First-principles data

CaLi₄As₂ [C2/m]
functional: r2SCAN
V/N: 17.9 Å3/atom

RbAgZnSe₂ [C2/m], Pb_{Ag}, 1 out of 6
functional: r2SCAN
length of lattice vector a: 6.015 Å
unit-cell edge length b: 14.09 Å
lattice parameter c: 6.830 Å
average distance from the impurity site to the 2 nearest atoms: 3.013 Å
volumetric strain based on volume per atom: 3.084 %

YNiP2 [I-4m2], (100) surface, 3.8 Å film
functional: r2SCAN
DOS near EF (about ±0.2 eV): 0.423 states/eV per atom

RbKLi₂Se₂ [P4mm], Bi_{Se} (site 2 of 2), 1 out of 8
functional: r²SCAN+rVV10
total spin moment per cell: 1 Bohr magnetons
largest atomic spin magnetic moment: 0.488 Bohr magnetons

Ga4NPAs2 [Pmm2], Sb substituting for P, 1 in 4
functional: MACE-MPA-0 (machine-learned potential)
ΔE_sub: 0.76 eV

SrCaTi₂O₆ [I-42m], neutral V_{Ti}, 40-atom host supercell
functional: r2SCAN
total spin moment per cell: 4 Bohr magnetons
largest atomic spin magnetic moment: 0.408 Bohr magnetons

Sr3Ga4 [Immm], (100) surface, 4.3 Å film
functional: PBEsol
calculated electronic band gap: 0.00 eV

vanadium disilicide (VSi₂) [I4/mmm], neutral vanadium antisite on the silicon site, 27-atom host supercell, V-rich regime
functional: OFR2
remark: doubtful: it includes the strain energy of another functional's geometry
energy of formation: 0.30 eV

IrNi5 [Amm2]
functional: HSE06
remark: doubtful: it includes the strain energy of another functional's geometry
ΔHf: -0.03 eV atom⁻¹

Ti4Fe2As3 [Amm2], (010) surface, 5.5 Å film
functional: r²SCAN+rVV10
remark: doubtful
DOS near EF (about ±0.2 eV): 0.678 states/eV per atom
electron spin polarization in an energy window around EF: -10.28 %
largest atomic spin magnetic moment: 3.036 Bohr magnetons

In₄GaAl₂As₇ [P1], neutral V_{As} (site 3 of 7), relative to the pure elements, supercell of 28 atoms
functional: vdW-DF-C09
remark: doubtful: it includes the strain energy of another functional's geometry
energy of formation: 3.06 eV

(110)-oriented HfCrRuAl surface [F-43m], 11.0 Å thin film
functional: HSE06
work function Φ: 4.20 eV

TaWSi4 [P4/mmm], (110) surface, 4.6 Å film
functional: LDA
DOS near EF (about ±0.2 eV): 0.632 states/eV per atom

TiW4Si10 [I4/mmm]
functional: PBEsol
ΔHf: -0.47 eV atom⁻¹

(11-20)-oriented Be₂Hf surface [P6/mmm], 5.6 Å thin film
functional: r2SCAN
surface energy: 2.68 J/m2

ilmenite nickel titanate, Hf_{Ni}, 1 out of 8
functional: r²SCAN+rVV10
remark: not the ground state
total spin moment per cell: 12 Bohr magnetons
largest atomic spin magnetic moment: 1.600 Bohr magnetons